First-principles data

* CaY2O4 (Cmcm), Hf substituting for Y, 1 in 8: r2SCAN+D3(BJ) substitution energy 1.20 eV
* HfGeO4 (P-421m), Si substituting for Ge, 1 in 4: PBEsol substitution energy -2.64 eV
* monazite-type CaSO4 (P21/c), Se substituting for S, 1 in 4: r2SCAN substitution energy 3.55 eV
* CaAg2 (Imma, no. 74), hafnium-on-calcium substitution (HfCa), 1/8 substitution: r2SCAN+SOC (remark: doubtful: it includes the strain energy of another functional's geometry) substitution energy 2.12 eV